- F⁻ production by DEA to gas-phase SO₂F₂ with SO₂F as the neutral fragment: r2SCAN-D4//ωB97X-D3(BJ) (remark: not checked against measurements) 0 K thermochemical limit for the reaction 1.08 eV